When Cd$_2$SBr$_2$ [R-3m] is calculated with r2SCAN, the electron effective mass is 0.40 m0. We ran r2SCAN+rVV10 on NaPaN2 [R-3m] and found that its electron effective mass is 3.70 m0.